Simulation summary

HSE run on CuBa₂P₂O₈(001) surface (C2/m), 13.2 Å thin film (remark: not the ground state) finished: average nearest-neighbor distance = 1.732 Å, vertical distance between the film's topmost and bottommost nuclei = 11.15 Å, shortest interatomic contact = 1.506 Å